{"formula": "Li₂CuBiS₄", "sg": "I4̄2m", "xc": "DFT-HSE06", "elastic constant C44 [GPa]": 22.39, "highest zone-centre vibration of the computed cell [cm⁻¹]": 376.4, "Poisson's ratio (Hill average)": 0.305, "longitudinal speed of sound in a polycrystal [km/s]": 4.041, "transverse speed of sound in a polycrystal [km/s]": 2.139, "elastic Debye temperature [K]": 256.1}
{"formula": "NbTiGe", "sg": "I4/mmm", "xc": "MACE-MPA-0 (machine-learned potential)", "elastic constant C44 [GPa]": 74.73, "Poisson's ratio (Hill average)": 0.318, "longitudinal speed of sound in a polycrystal [km/s]": 6.018, "transverse speed of sound in a polycrystal [km/s]": 3.107, "elastic Debye temperature [K]": 407.6}
{"formula": "ScRh₃", "sg": "P6₃/mmc", "xc": "MACE-MPA-0 (machine-learned potential)", "elastic constant C44 [GPa]": 54.11, "Poisson's ratio (Hill average)": 0.325, "longitudinal speed of sound in a polycrystal [km/s]": 5.293, "transverse speed of sound in a polycrystal [km/s]": 2.698, "elastic Debye temperature [K]": 362.9}
{"formula": "Cu₂IrGa", "sg": "P4/mmm", "xc": "PET-OMAD-S (machine-learned potential)", "elastic constant C44 [GPa]": 89.58, "Poisson's ratio (Hill average)": 0.334, "longitudinal speed of sound in a polycrystal [km/s]": 4.763, "transverse speed of sound in a polycrystal [km/s]": 2.381, "elastic Debye temperature [K]": 341.6}